Calculated properties

r²SCAN ΔSCF gives Si on Y's site next to interstitial O in cubic Y2O3 [Ia-3] (charge -1, on the Y site with 6 O at 2.25 to 2.33 Å, atom: Y with 7 O at 2.23 to 2.77 Å, 2.3 Å from the defect) (remark: such values missed their lab check, which had only other elements) a ΔE_B(Y 3d) relative to the same site in the perfect lattice of 0.09 eV, an Y 3d core-level binding energy shift relative to the average over Y sites in the perfect crystal of 0.07 eV, an Y 3d initial-state CLS vs. the equivalent site in defect-free bulk of 0.13 eV and a screening contribution to the Y 3d binding-energy shift with respect to the corresponding site in the pristine crystal of -0.04 eV.

scalar-relativistic LDA predicts that a free pair of neutral helium and platinum atoms (lowest-energy state found, with respect to the isolated atoms) (remark: not checked against measurements; lacks spin-orbit coupling, which matters here) has an interaction energy ΔE_int at 0.6 Å of 139.4 eV, an interaction energy ΔE_int at 0.7 Å of 78.87 eV, an interaction energy ΔE_int at 0.8 Å of 45.25 eV, an interaction energy ΔE_int at 0.9 Å of 25.78 eV, an interaction energy ΔE_int at 1 Å of 14.32 eV and an interaction energy ΔE_int at 1.1 Å of 7.617 eV.

optB88-vdW//rev-vdW-DF2 gives SiN(CH₃)₂* + H* → HN(CH₃)₂* + Si* on the mixed nickel–silicon-terminated (111) surface of NiSi (remark: not checked against measurements) a reaction energy relative to isolated adsorbed species, without coadsorbate interactions of -0.05 eV.

HSE06 ΔSCF on r²SCAN geometries gives a Ge substitutional adjacent to a Ge substitutional in diamond cubic Si (charge 0, atom: Ge with 3 Si at 2.39 Å and 1 Ge at 2.43 Å, part of the defect) (remark: such values missed their lab check; one k-point can split like atoms by about 0.3 eV) a Ge 2p binding energy minus that of germanium substituting for silicon in charge state 0 of 0.00 eV.

HSE06 (partly with r²SCAN force constants) + T-matrix and Boltzmann transport gives Na on the Mg site in periclase (MgO) (q = -1, n_def = 1 × 10²⁰ cm⁻³, no scattering by free carriers) (remark: the same calculation in r2SCAN missed its lab check on dopants that give free carriers; the defect's scattering is probably a little low) a κ_lat at room temperature with the defect modeled as a pure force-constant perturbation of 50.8 W m-1 K-1.

TASK on r²SCAN geometries predicts that Ge (Fd-3m) with Te on 0.781% of the Ge sites (3.4×10²⁰ cm⁻³) (periodic array of neutral dopants, at the undoped r2SCAN lattice, no spin-orbit coupling, conduction band edge taken at L) (remark: not checked against measurements; its carriers are neither clearly free nor bound) has a ΔE_C on doping, lowest sublevel of the split edge of -0.329 eV, a lowest-sublevel spectral weight of the split conduction band minimum (CBM) of 15 %, a doping-induced shift of the second-lowest level of the split conduction band edge of -0.035 eV and a spectral weight of the first excited sublevel of the split conduction band minimum (CBM) of 74 %.

HSE06 on r²SCAN+rVV10 geometries predicts that a c-ZrO₂ (110) slab in vacuum (Fm-3m, 7 cation layers) (unpassivated, symmetry enforced) (remark: not checked against measurements) has an E(parent bulk) − E(monoclinic P21/c bulk) of 169.9 meV per cation.

LC-ωPBE-D3(BJ)/SMD//B3LYP-D4 with no outer waters predicts that the aqueous conversion of [Cd(C3H3N2)(H2O)5]⁺ (octahedral, singlet, ligand bound by 1 ring N) to [Cd(C3H3N2)(H2O)4]⁺ (trigonal bipyramidal, singlet, ligand bound by 1 ring N) (balanced by liquid water; ligand, in any protonation state: pyrazole) (remark: not checked against measurements) has a standard-state Gibbs free energy change (25 °C) of 0.6 kJ mol⁻¹.

r²SCAN with semicore states gives an O atom (bonded to 1 In and 3 Zn at 1.96 to 2.11 Å) (the lower in coupling of 2 such) in a-InGaZnO (In:Ga:Zn = 1:1:4) (no defects, quench #4) (remark: such values missed their lab check; a learned potential made the glass; the sign means little, as η is near 1) a nuclear quadrupole coupling constant C_Q of ¹⁷O of -2.25 MHz.

DFT-r2SCAN gives the V_Ti–F complex in titanium silicide (TiSi) [Pnma, no. 62] (F coordinated by 3 Ti and 3 Si) a nearest F–Ti separation of 2.19 Å, a nearest F–Si separation of 2.41 Å and a d(F–V_Ti) with the vacancy at the nearest ideal Ti site of 1.57 Å.

DFT-HSE06 gives Ge on the Hf site in hafnium zirconium oxide (HfZrO₄) [P-1, no. 2] (atomically ordered alloy) a lowest stable charge state of -2 e.

PBEsol at r²SCAN's lattice predicts that N on the O site adjacent to an interstitial H atom in bixbyite Sc₂O₃ (charge 0, C1 symmetry, local vibrational mode: the 2nd highest of 2, a bend or wag of H across its bond to N) has a harmonic vibrational frequency of 918 cm^-1.

r²SCAN+rVV10 gives a short-circuited ZrB₂(0001)/Al₀.₇₅Sc₀.₂₅N(0001)/ZrB₂(0001) capacitor with a wurtzite film and B-terminated electrodes (8 cation planes thick, ordered alloy with zigzag chains of the rarer cation, AlB2-type ZrB2 strained to fit the film, abrupt single-domain model, at the interface that the polarization points away from) (remark: not checked against measurements) a d_int (last cation plane of the film to first plane of the electrode) of 2.31 Å, an out-of-plane buckling of the electrode's atomic layer adjacent to the film of 0.48 Å, an areal Bader charge density of the nearer half of the electrode of 5.18 e/nm², an average net Bader charge of the outermost N in the film of -2.20 e and a maximum vertical offset Δz of the film's N from its outermost cations (positive toward the electrode) of 0.53 Å.

r²SCAN on r²SCAN+rVV10 geometries predicts that a surface Ru atom (bonded to 6 Al and 4 Ru, and to Cl of the adsorbate; 0.1 Å above the adsorbate-free surface's top heavy atom; one of 4 alike) beside reacted Cl2 (split into 2 × Cl (on Al and Ru)) on clean (110)-oriented RuAl surface (coverage = 1.00/nm2) (remark: other products may be lower) has an atoms-in-molecules (AIM) charge on Ru in the ground state of -1.53 e and a net Bader charge of the core-ionized ruthenium atom, core-hole charge included of -1.40 e.

r²SCAN+rVV10 gives an individual C atom on the (100) surface of W (remark: this method missed its lab check on barriers; the slab's magnetism may be an artefact) a hopping barrier along the easiest diffusion direction of 1.864 eV and an activation energy for surface diffusion by hopping, second-lowest-barrier direction of 1.947 eV.

HSE06 on r²SCAN geometries predicts that an O atom (bonded to 2 Ga and 1 Zn; 3.21 Å from the defect) at an O vacancy (charge 0; the missing O was bonded to 1 In and 2 Ga; nearest metals Ga at 1.5 Å, In at 1.7 Å, Ga at 2.5 Å, Zn at 3.3 Å and In at 3.4 Å) in low-density amorphous structure of InGaZnO₄ at 5.53 grams per cubic centimetre (remark: such values missed their lab check; a learned potential made the glass) has a nuclear quadrupole coupling constant C_Q of ¹⁷O of 6.24 MHz.

PBEsol ΔSCF on r²SCAN+rVV10 geometries gives an F atom (bonded to P; one of 5 alike) of intact adsorbed PF5 on α-cristobalite SiO2(101) with 4.9 single silanols per nm² (coverage 0.61 per nm²) (remark: not checked against measurements; at best metastable, as a reacted form is lower) a ΔBE(F 1s) vs. F bonded to P at 1.54 Å in PF₅(g) of -2.19 eV.

r²SCAN+rVV10//rev-vdW-DF2 gives the dissociation of cyclo[CH(O)CH₂CH₂CHCHCH₂CH₂CH]* into COD* and O* on the Rh(211) surface (cod: 1,5-cyclooctadiene) (remark: the same calculation in rev-vdW-DF2 missed its lab check; the slab's lower magnetic state isn't used) an activation energy from the adsorbed reactant of 0.87 eV.

transition-state theory on HSE06-D3(BJ)//r²SCAN+rVV10 predicts that MoO2Cl2 adsorbed on a full inhibitor layer of chlorotrimethylsilane (bound by SiMe3Cl + H* → SiC3H9* + HCl; 2.7 per nm²) on amorphous Al₂O₃ with 7.2 OH/nm² (A = 1.11 nm² per cell) (remark: not checked against measurements; one patch of a glass that a learned potential made; the slab has a lower form; with estimated vibrations) has a log10 of the rate coefficient for molecular desorption in s⁻¹ at 250 °C of 11.3 and a log10 of the rate coefficient for molecular desorption in s⁻¹ at 400 °C of 12.9.

r²SCAN ΔSCF on HSE06 geometries gives a Si atom (bonded to 3 O at 1.63 to 1.64 Å and 1 N at 1.70 Å; bonded to the added N; 5.7 Å into the amorphous SiO2 from the interface) at an O vacancy with added NH (charge 0; 6.3 Å into the amorphous SiO2 from the interface) in a stack of amorphous SiO2 on amorphous InGaZnO4 (model 2) (remark: atoms' shifts narrowly missed their lab check; one small model of the interface; the frozen core made Si's shifts 12% too large in test molecules) a silicon 2p binding energy minus its average over the interior of the amorphous SiO₂ lacking the defect of -0.15 eV.

DFT-PBEsol predicts that the [1-100]-oriented open step edge on the (0001) face of Co [P6₃/mmc, no. 194] (average of the two alternating single-layer steps on the unreconstructed stepped (1 1 -2 10) surface with 6.1 Å wide terraces) (remark: the same calculation in r2SCAN+rVV10 missed its lab check) has a step formation energy E_step per unit cell along the step of 912 meV and a ledge energy per unit length of 214.6 meV/Å.

PBE0-D3(BJ)//ωB97X-D3(BJ) predicts that I⁻ formation from gaseous CF₂I₂ by electron-induced ion-pair dissociation, leaving CF₂I⁺ (remark: not checked against measurements) has a thermochemical threshold at 0 K of 7.13 eV.

ωB97M-V//r²SCAN+rVV10 predicts that Si(nPr)Cl3 adsorbed on bare Cu2O(111) (coverage 0.81 per nm², intact) (remark: not checked against measurements; at best metastable, as a reacted form is lower in r2SCAN+rVV10) has a ΔE_ads (negative means binding) of -1.24 eV.

DFT-r2SCAN gives oxygen vacancy near the interface of silicon (001) with SiO₂ (0.0 Å into the Si from interface 1, total charge 0, reaction: Si-Si + H2 → Si-H + H-Si) (remark: one path at one site in one model; not checked against measurements) a transition-state energy relative to the isolated neutral site and gas-phase H₂ of 2.31 eV.